Within PET-OMat-S (machine-learned potential), Sr9P5N (Cm) (remark: doubtful: the cell and its end members may not have kept one structure) is found to have a mixing energy relative to Sr3N2 and Sr3P2 in the C2/m structure of 40.19 meV per atom.